Computed values

crystal & space group & method & remark & E_form [eV per atom] \\
\hline
RuCo2IrSi8 & Cmmm & revPBE & doubtful: it includes the strain energy of another functional's geometry & -0.33 \\
Mn3Co & Pm-3m & DFT-PBE & doubtful & 0.04 \\
Cd2Bi2S4IBr & Cm & DFT-PBEsol & - & -0.59 \\
Zn2Hg6SeSTe6 & R3m & DFT-PBEsol & - & -0.21 \\